{"formula": "SrPd2Zn", "sg": "C2/m", "case": "neutral Zn interstitial, 36-atom cell", "xc": "r²SCAN", "max. displacement of host atoms [angstrom]": 1.116}
{"formula": "Pb7Se3Te4", "sg": "Cm, #8", "case": "neutral H interstitial, supercell size: 42 atoms", "xc": "r²SCAN", "max. displacement of host atoms [angstrom]": 0.297}